When kyawthuite (BiSbO₄) is calculated with r2SCAN meta-GGA, the ε_elec from r2SCAN is 5.00.

When TiTlCsO₃ (Cmcm) is calculated with r2SCAN meta-GGA, the ε_elec from r2SCAN is 4.04.

When GaSeBr (Pnma) is calculated with r2SCAN meta-GGA, the ε_elec from r2SCAN is 4.92.

We ran r2SCAN meta-GGA on LuAlB₂O₆ (R3̄) and found that its ε_elec from r2SCAN is 3.19.

We ran r2SCAN meta-GGA on Cs2PtN2 (Immm) and found that its ε_elec from r2SCAN is 7.16.

We ran r2SCAN meta-GGA on ScCaCs₂Br₆ (P6̄m2) and found that its ε_elec from r2SCAN is 3.62.

When K₂CdN₁₂ (C222) is calculated with r2SCAN meta-GGA, the ε_elec from r2SCAN is 2.44.

When BiOI (I4/mmm) is calculated with r2SCAN meta-GGA, the ε_elec from r2SCAN is 5.94.

We ran r2SCAN meta-GGA on LuOI (P4/nmm) and found that its ε_elec from r2SCAN is 4.39.

When Sr2SiO3Br2 (I4/m) is calculated with r2SCAN meta-GGA, the ε_elec from r2SCAN is 3.13.

When ScLuLi₂O₄ (P2/c) is calculated with r2SCAN meta-GGA, the ε_elec from r2SCAN is 3.82.

When Ca₂BrCl₃ (Pn3̄m) is calculated with r2SCAN meta-GGA, the ε_elec from r2SCAN is 3.07.

We ran r2SCAN meta-GGA on AlSi₂O₅F (P1) and found that its ε_elec from r2SCAN is 2.33.

We ran r2SCAN meta-GGA on chalcopyrite GaCuSe₂ and found that its ε_elec from r2SCAN is 9.47. As measured, GaCuSe2 (I-42d) has an electronic permittivity of 7.3 (298 K, from refractive index squared).

When TlLuC₂O₆ (C2/c) is calculated with r2SCAN meta-GGA, the ε_elec from r2SCAN is 3.21.

When Pb₃S₂I₂ (R3̄m) is calculated with r2SCAN meta-GGA, the ε_elec from r2SCAN is 8.92.

We ran r2SCAN meta-GGA on SnHgCs₂Po₄ (I4̄2m) and found that its ε_elec from r2SCAN is 8.81.

When TaBO4 (I41/amd) is calculated with r2SCAN meta-GGA, the ε_elec from r2SCAN is 4.76.

We ran r2SCAN meta-GGA on AlKO₂ (I4̄2d) and found that its ε_elec from r2SCAN is 2.58.

We ran r2SCAN meta-GGA on SrCuScS3 (Cmcm) and found that its ε_elec from r2SCAN is 6.90.

When CsPO3 (C2221) is calculated with r2SCAN meta-GGA, the ε_elec from r2SCAN is 2.36.

We ran r2SCAN meta-GGA on HgTl₂GeTe₄ (I4̄2m) and found that its ε_elec from r2SCAN is 14.15.

We ran r2SCAN meta-GGA on NbO2F (P3121) and found that its ε_elec from r2SCAN is 4.17.

We ran r2SCAN meta-GGA on ferroelectric NaNO₂ and found that its ε_elec from r2SCAN is 2.14.

When Li2CdGeSe4 (I-42m) is calculated with r2SCAN meta-GGA, the ε_elec from r2SCAN is 5.56.

We ran r2SCAN meta-GGA on ZnCs₂SiO₄ (Cm) and found that its ε_elec from r2SCAN is 3.12.

When Sr₄Ba₃O₇ (Immm) is calculated with r2SCAN meta-GGA, the ε_elec from r2SCAN is 3.70.

We ran r2SCAN meta-GGA on ScRbS₂ (R3̄m) and found that its ε_elec from r2SCAN is 5.14.

We ran r2SCAN meta-GGA on NaBaAs (P-62m) and found that its ε_elec from r2SCAN is 7.77.

We ran r2SCAN meta-GGA on BeAl2S4 (Fd-3m) and found that its ε_elec from r2SCAN is 5.71.

When RbBO₄H₄ (I4̄) is calculated with r2SCAN meta-GGA, the ε_elec from r2SCAN is 2.30.

When BeK₄Sb₂ (R3̄m) is calculated with r2SCAN meta-GGA, the ε_elec from r2SCAN is 4.39.